Computed values

crystal; symmetry; system; method; remark; result
Al5N2PAs2; R3m; -; r²SCAN; -; density of states within about 0.2 eV of the Fermi level 0.036 states/eV per atom
MgSnSb2O8; C2/m; -; HSE; -; volume 13.7 Å³ per atom
ordered MoSSe0.5Te0.5; P3m1; (0001)-plane biaxial strain: -3%, cell clamped out of plane; rev-vdW-DF2; without LO-TO splitting; highest zone-center phonon 434 cm⁻¹
NiPtCuAl3; Pmm2; under an applied pressure of 7.5 GPa; SG4; -; volume 15.0 Å³ per atom
TiNb3CN3; P3m1; -; HSE; -; calculated band gap 0.00 eV
Ga4AlN2As3; R3m; ε_biax = -1% in the (0001) plane; PET-MAD-S 1.6 (machine-learned potential); -; volume 17.4 Å³ per atom
BAl3P4; Amm2; -; RS-DDH; -; calculated band gap 1.56 eV
FeRh4AuGa2; P4/mmm; -3% biaxial strain in the (001) plane; GGA-PBEsol; -; "energy relative to the unstrained cell 10.31 meV/atom; mean in-plane stress, positive in tension -4.369 GPa"
Bi2InS4I; C2/m; ε_biax = -3% in the (001) plane; r²SCAN; -; "hole mass (harmonic mean over directions) 0.652 m_e; energy relative to the unstrained cell 13.52 meV/atom; mean in-plane stress, positive in tension -2.641 GPa"
Nb3MoCo2Cu2; P4mm; -; GGA-PBEsol; -; formation energy 0.11 eV per atom
FeCoPd6; P4/mmm; ε_biax = -1.5% in the (001) plane; rVV10; -; magnetic moment 0.89 μB per atom
NaCuBi2O2Se2; P-4m2; -; r²SCAN; -; formation energy -0.86 eV per atom
Zn2Pd6B; Fm-3m; -; PET-MAD-S 1.6 (machine-learned potential); -; lowest optical phonon at the zone centre (negative if imaginary) 26.49 cm⁻¹
ordered MgSn0.5Si0.5N2; I-4; (001)-plane biaxial strain: -4.5%, cell clamped out of plane; DSH; -; calculated smallest direct gap 4.978 eV
W2MoS4Te2; P3m1; -; rev-vdW-DF2; -; volume 20.8 Å³ per atom
ordered Y3Au2Al0.5Ga0.5; Pmmm; -; r²SCAN; -; "density 8.491 g/cm³; mean distance to the nearest neighbour 3.069 Å"